Q: What does HSE06 with spin–orbit coupling give for hole transport in ScCuSrS3 (space group Cmcm, No. 63)?
A: The 600 K Seebeck coefficient when doped to 1e+18 carriers per cubic centimeter is 615 uV/K, the 600 K Seebeck coefficient when doped to 1e+19 carriers per cubic centimeter is 418 uV/K, the 600 K Seebeck coefficient when doped to 1e+20 carriers per cubic centimeter is 237 uV/K and the 600 K Seebeck coefficient when doped to 1e+21 carriers per cubic centimeter is 100 uV/K.

Q: What does r²SCAN with spin–orbit coupling give for n-type conduction in tsumoite (bismuth monotelluride) (remark: The undoped crystal's own electrons and holes change the coefficient by 10 μV/K or more up to 10²⁰ per cm³ at 300 K, up to 10²⁰ at 600 K and up to 10²⁰ at 900 K, and the second set's often at heavier doping and lower temperature too. Those values, of which some even have their sign reversed, hang on the overlap, and on giving electrons and holes the same relaxation time. r2SCAN can close a real gap. HSE06 gives these bands no gap)?
A: The 600 K Seebeck coefficient when doped to 1e+18 carriers per cubic centimeter is 6 uV/K, the 600 K Seebeck coefficient when doped to 1e+19 carriers per cubic centimeter is 0 uV/K, the 600 K Seebeck coefficient when doped to 1e+20 carriers per cubic centimeter is -63 uV/K and the 600 K Seebeck coefficient when doped to 1e+21 carriers per cubic centimeter is -58 uV/K.

Q: What does HSE06 with spin–orbit coupling give for holes in SrBi2O6 (space group P63/mcm)?
A: The 600 K Seebeck coefficient when doped to 1e+18 carriers per cubic centimeter is 737 uV/K, the 600 K Seebeck coefficient when doped to 1e+19 carriers per cubic centimeter is 539 uV/K, the 600 K Seebeck coefficient when doped to 1e+20 carriers per cubic centimeter is 343 uV/K and the 600 K Seebeck coefficient when doped to 1e+21 carriers per cubic centimeter is 162 uV/K.

Q: What does HSE06 with spin–orbit coupling give for n-type conduction in ZrCoCuS4 (space group Imma, No. 74)?
A: The 600 K Seebeck coefficient when doped to 1e+18 carriers per cubic centimeter is -551 uV/K, the 600 K Seebeck coefficient when doped to 1e+19 carriers per cubic centimeter is -360 uV/K, the 600 K Seebeck coefficient when doped to 1e+20 carriers per cubic centimeter is -205 uV/K and the 600 K Seebeck coefficient when doped to 1e+21 carriers per cubic centimeter is -100 uV/K.

Q: What does HSE06 with spin–orbit coupling give for holes in Y2O2(CN2) (space group P63/mmc)?
A: The 600 K Seebeck coefficient when doped to 1e+18 carriers per cubic centimeter is 792 uV/K, the 600 K Seebeck coefficient when doped to 1e+19 carriers per cubic centimeter is 594 uV/K, the 600 K Seebeck coefficient when doped to 1e+20 carriers per cubic centimeter is 395 uV/K and the 600 K Seebeck coefficient when doped to 1e+21 carriers per cubic centimeter is 199 uV/K.

Q: What does HSE06 with spin–orbit coupling give for electrons in C3H3KO3 (space group P21/c)?
A: The 600 K Seebeck coefficient when doped to 1e+18 carriers per cubic centimeter is -711 uV/K, the 600 K Seebeck coefficient when doped to 1e+19 carriers per cubic centimeter is -512 uV/K, the 600 K Seebeck coefficient when doped to 1e+20 carriers per cubic centimeter is -315 uV/K and the 600 K Seebeck coefficient when doped to 1e+21 carriers per cubic centimeter is -129 uV/K.

Task: estimate the HSE06 with spin–orbit coupling result for electrons in LaAgTeS (space group R-3m).
Answer: 600 K Seebeck coefficient when doped to 1e+18 carriers per cubic centimeter -660 uV/K, 600 K Seebeck coefficient when doped to 1e+19 carriers per cubic centimeter -462 uV/K, 600 K Seebeck coefficient when doped to 1e+20 carriers per cubic centimeter -266 uV/K and 600 K Seebeck coefficient when doped to 1e+21 carriers per cubic centimeter -104 uV/K

Task: estimate the r²SCAN with spin–orbit coupling result for hole transport in HfGeTe (space group P4/nmm, No. 129) (remark: The undoped crystal's own electrons and holes change the coefficient by 10 μV/K or more up to 10²¹ per cm³ at 300 K, up to 10²¹ at 600 K and up to 10²¹ at 900 K, and the second set's often at heavier doping and lower temperature too. Those values, of which some even have their sign reversed, hang on the overlap, and on giving electrons and holes the same relaxation time. r2SCAN can close a real gap. HSE06 gives these bands no gap).
Answer: 600 K Seebeck coefficient when doped to 1e+20 carriers per cubic centimeter -5 uV/K and 600 K Seebeck coefficient when doped to 1e+21 carriers per cubic centimeter 1 uV/K

Q: What does r²SCAN with spin–orbit coupling give for hole transport in SnSrBa (space group Pnma, No. 62) (remark: The undoped crystal's own electrons and holes change the coefficient by 10 μV/K or more up to 10¹⁹ per cm³ at 600 K and up to 10²⁰ at 900 K, and the second set's often at heavier doping and lower temperature too. Those values, of which some even have their sign reversed, hang on the gap, and on giving electrons and holes the same relaxation time. r2SCAN usually makes a gap too narrow. HSE06 gives these bands a gap of 0.33 eV)?
A: The 600 K Seebeck coefficient when doped to 1e+18 carriers per cubic centimeter is 7 uV/K.

Task: estimate the r²SCAN with spin–orbit coupling result for hole transport in NiNbTe5 (space group Cmcm, No. 63) (remark: The undoped crystal's own electrons and holes change the coefficient by 10 μV/K or more up to 10²¹ per cm³ at 300 K, up to 10²¹ at 600 K and up to 10²¹ at 900 K, and the second set's often at heavier doping and lower temperature too. Those values, of which some even have their sign reversed, hang on the overlap, and on giving electrons and holes the same relaxation time. r2SCAN can close a real gap. HSE06 gives these bands no gap).
Answer: 600 K Seebeck coefficient when doped to 1e+18 carriers per cubic centimeter -1 uV/K, 600 K Seebeck coefficient when doped to 1e+19 carriers per cubic centimeter -1 uV/K, 600 K Seebeck coefficient when doped to 1e+20 carriers per cubic centimeter -2 uV/K and 600 K Seebeck coefficient when doped to 1e+21 carriers per cubic centimeter -2 uV/K

Q: What does HSE06 with spin–orbit coupling give for hole transport in lithium orthogermanate (space group Cmcm, No. 63)?
A: The 600 K Seebeck coefficient when doped to 1e+18 carriers per cubic centimeter is 814 uV/K, the 600 K Seebeck coefficient when doped to 1e+19 carriers per cubic centimeter is 616 uV/K, the 600 K Seebeck coefficient when doped to 1e+20 carriers per cubic centimeter is 420 uV/K and the 600 K Seebeck coefficient when doped to 1e+21 carriers per cubic centimeter is 238 uV/K.

Task: estimate the HSE06 with spin–orbit coupling result for n-type conduction in YAs3O9 (space group Cc, No. 9).
Answer: 600 K Seebeck coefficient when doped to 1e+21 carriers per cubic centimeter -33 uV/K

Task: estimate the r²SCAN with spin–orbit coupling result for hole transport in titanium diphosphide (space group Pnma, No. 62) (remark: The undoped crystal's own electrons and holes change the coefficient by 10 μV/K or more up to 10²¹ per cm³ at 300 K, up to 10²¹ at 600 K and up to 10²¹ at 900 K, and the second set's often at heavier doping and lower temperature too. Those values, of which some even have their sign reversed, hang on the overlap, and on giving electrons and holes the same relaxation time. r2SCAN can close a real gap).
Answer: 600 K Seebeck coefficient when doped to 1e+21 carriers per cubic centimeter -8 uV/K

Task: estimate the HSE06 with spin–orbit coupling result for hole transport in HgAg2GeSe2S2 (space group Fmm2, No. 42).
Answer: 600 K Seebeck coefficient when doped to 1e+18 carriers per cubic centimeter 679 uV/K, 600 K Seebeck coefficient when doped to 1e+19 carriers per cubic centimeter 482 uV/K, 600 K Seebeck coefficient when doped to 1e+20 carriers per cubic centimeter 292 uV/K and 600 K Seebeck coefficient when doped to 1e+21 carriers per cubic centimeter 126 uV/K

Task: estimate the HSE06 with spin–orbit coupling result for hole transport in ZnBaSi (space group P63/mmc, No. 194).
Answer: 600 K Seebeck coefficient when doped to 1e+18 carriers per cubic centimeter 0 uV/K and 600 K Seebeck coefficient when doped to 1e+20 carriers per cubic centimeter 1 uV/K

Task: estimate the HSE06 with spin–orbit coupling result for hole transport in ilmenite-type calcium stannate.
Answer: 600 K Seebeck coefficient when doped to 1e+18 carriers per cubic centimeter 884 uV/K, 600 K Seebeck coefficient when doped to 1e+19 carriers per cubic centimeter 685 uV/K, 600 K Seebeck coefficient when doped to 1e+20 carriers per cubic centimeter 487 uV/K and 600 K Seebeck coefficient when doped to 1e+21 carriers per cubic centimeter 288 uV/K

Task: estimate the r²SCAN with spin–orbit coupling result for hole transport in antimony telluride (space group C2/m, No. 12) (remark: The undoped crystal's own electrons and holes change the coefficient by 10 μV/K or more up to 10¹⁹ per cm³ at 600 K and up to 10²⁰ at 900 K, and the second set's often at heavier doping and lower temperature too. Those values, of which some even have their sign reversed, hang on the gap, and on giving electrons and holes the same relaxation time. r2SCAN usually makes a gap too narrow. HSE06 gives these bands a gap of 0.38 eV).
Answer: 600 K Seebeck coefficient when doped to 1e+18 carriers per cubic centimeter 27 uV/K

Task: estimate the r²SCAN with spin–orbit coupling result for n-type conduction in K3BP2 (space group C2/c, No. 15).
Answer: 600 K Seebeck coefficient when doped to 1e+21 carriers per cubic centimeter -91 uV/K

Q: What does r²SCAN with spin–orbit coupling give for hole transport in 51R-silicon carbide (space group R3m, No. 160)?
A: The 600 K Seebeck coefficient when doped to 1e+18 carriers per cubic centimeter is 691 uV/K, the 600 K Seebeck coefficient when doped to 1e+19 carriers per cubic centimeter is 493 uV/K and the 600 K Seebeck coefficient when doped to 1e+20 carriers per cubic centimeter is 297 uV/K.

Task: estimate the HSE06 with spin–orbit coupling result for hole transport in PdMgSr3O6 (space group R-3c, No. 167).
Answer: 600 K Seebeck coefficient when doped to 1e+18 carriers per cubic centimeter 774 uV/K, 600 K Seebeck coefficient when doped to 1e+19 carriers per cubic centimeter 576 uV/K, 600 K Seebeck coefficient when doped to 1e+20 carriers per cubic centimeter 377 uV/K and 600 K Seebeck coefficient when doped to 1e+21 carriers per cubic centimeter 180 uV/K

Q: What does HSE06 with spin–orbit coupling give for electrons in Ba3AsN (space group C2/m)?
A: The 600 K Seebeck coefficient when doped to 1e+18 carriers per cubic centimeter is -579 uV/K, the 600 K Seebeck coefficient when doped to 1e+19 carriers per cubic centimeter is -384 uV/K, the 600 K Seebeck coefficient when doped to 1e+20 carriers per cubic centimeter is -209 uV/K and the 600 K Seebeck coefficient when doped to 1e+21 carriers per cubic centimeter is -84 uV/K.

Q: What does HSE06 with spin–orbit coupling give for hole transport in ZnCu2SiSe2S2 (space group Fmm2, No. 42)?
A: The 600 K Seebeck coefficient when doped to 1e+18 carriers per cubic centimeter is 650 uV/K, the 600 K Seebeck coefficient when doped to 1e+19 carriers per cubic centimeter is 454 uV/K, the 600 K Seebeck coefficient when doped to 1e+20 carriers per cubic centimeter is 271 uV/K and the 600 K Seebeck coefficient when doped to 1e+21 carriers per cubic centimeter is 132 uV/K.

Task: estimate the r²SCAN with spin–orbit coupling result for hole transport in AuLaSb (space group P63/mmc, No. 194) (remark: The undoped crystal's own electrons and holes change the coefficient by 10 μV/K or more up to 10²⁰ per cm³ at 300 K, up to 10²⁰ at 600 K and up to 10²⁰ at 900 K, and the second set's often at heavier doping and lower temperature too. Those values, of which some even have their sign reversed, hang on the overlap, and on giving electrons and holes the same relaxation time. r2SCAN can close a real gap).
Answer: 600 K Seebeck coefficient when doped to 1e+18 carriers per cubic centimeter 13 uV/K, 600 K Seebeck coefficient when doped to 1e+19 carriers per cubic centimeter 17 uV/K and 600 K Seebeck coefficient when doped to 1e+20 carriers per cubic centimeter 37 uV/K

Q: What does HSE06 with spin–orbit coupling give for n-type conduction in VLiCs2S4 (space group Fddd, No. 70)?
A: The 600 K Seebeck coefficient when doped to 1e+18 carriers per cubic centimeter is -659 uV/K, the 600 K Seebeck coefficient when doped to 1e+19 carriers per cubic centimeter is -462 uV/K, the 600 K Seebeck coefficient when doped to 1e+20 carriers per cubic centimeter is -270 uV/K and the 600 K Seebeck coefficient when doped to 1e+21 carriers per cubic centimeter is -120 uV/K.

Q: What does HSE06 with spin–orbit coupling give for n-type conduction in anticotunnite cesium sulfide?
A: The 600 K Seebeck coefficient when doped to 1e+18 carriers per cubic centimeter is -438 uV/K, the 600 K Seebeck coefficient when doped to 1e+19 carriers per cubic centimeter is -246 uV/K and the 600 K Seebeck coefficient when doped to 1e+20 carriers per cubic centimeter is -98 uV/K.

Q: What does r²SCAN with spin–orbit coupling give for holes in Sr5Ta4O15 (space group P-3c1) (remark: The holes are so heavy that they may hop rather than move in bands, which the calculation assumes)?
A: The 600 K Seebeck coefficient when doped to 1e+18 carriers per cubic centimeter is 851 uV/K, the 600 K Seebeck coefficient when doped to 1e+19 carriers per cubic centimeter is 653 uV/K, the 600 K Seebeck coefficient when doped to 1e+20 carriers per cubic centimeter is 454 uV/K and the 600 K Seebeck coefficient when doped to 1e+21 carriers per cubic centimeter is 255 uV/K.

Task: estimate the HSE06 with spin–orbit coupling result for hole transport in SrBaGe (space group Pnma, No. 62).
Answer: 600 K Seebeck coefficient when doped to 1e+21 carriers per cubic centimeter 68 uV/K

Task: estimate the HSE06 with spin–orbit coupling result for hole transport in beryllium sulfide (space group P63mc, No. 186).
Answer: 600 K Seebeck coefficient when doped to 1e+18 carriers per cubic centimeter 646 uV/K, 600 K Seebeck coefficient when doped to 1e+19 carriers per cubic centimeter 449 uV/K, 600 K Seebeck coefficient when doped to 1e+20 carriers per cubic centimeter 262 uV/K and 600 K Seebeck coefficient when doped to 1e+21 carriers per cubic centimeter 114 uV/K

Task: estimate the HSE06 with spin–orbit coupling result for hole transport in ordered Sn0.5Ge0.5Te (space group Pnma, No. 62).
Answer: 600 K Seebeck coefficient when doped to 1e+18 carriers per cubic centimeter 184 uV/K, 600 K Seebeck coefficient when doped to 1e+19 carriers per cubic centimeter 378 uV/K, 600 K Seebeck coefficient when doped to 1e+20 carriers per cubic centimeter 197 uV/K and 600 K Seebeck coefficient when doped to 1e+21 carriers per cubic centimeter 61 uV/K

Q: What does HSE06 with spin–orbit coupling give for n-type conduction in jervisite (ScNaSi2O6) (remark: The electrons are so heavy that they may hop rather than move in bands, which the calculation assumes)?
A: The 600 K Seebeck coefficient when doped to 1e+18 carriers per cubic centimeter is -818 uV/K, the 600 K Seebeck coefficient when doped to 1e+19 carriers per cubic centimeter is -620 uV/K, the 600 K Seebeck coefficient when doped to 1e+20 carriers per cubic centimeter is -422 uV/K and the 600 K Seebeck coefficient when doped to 1e+21 carriers per cubic centimeter is -224 uV/K.

Q: What does r²SCAN with spin–orbit coupling give for holes in MgZn4Se5 (space group P3m1)?
A: The 600 K Seebeck coefficient when doped to 1e+18 carriers per cubic centimeter is 571 uV/K, the 600 K Seebeck coefficient when doped to 1e+19 carriers per cubic centimeter is 377 uV/K, the 600 K Seebeck coefficient when doped to 1e+20 carriers per cubic centimeter is 204 uV/K and the 600 K Seebeck coefficient when doped to 1e+21 carriers per cubic centimeter is 83 uV/K.

Q: What does r²SCAN with spin–orbit coupling give for n-type conduction in CuSrAs (space group P63/mmc, No. 194) (remark: The undoped crystal's own electrons and holes change the coefficient by 10 μV/K or more up to 10¹⁹ per cm³ at 300 K, up to 10²⁰ at 600 K and up to 10²⁰ at 900 K, and the second set's often at heavier doping and lower temperature too. Those values, of which some even have their sign reversed, hang on the gap, and on giving electrons and holes the same relaxation time. r2SCAN usually makes a gap too narrow. HSE06 gives these bands a gap of 0.49 eV)?
A: The 600 K Seebeck coefficient when doped to 1e+19 carriers per cubic centimeter is 19 uV/K.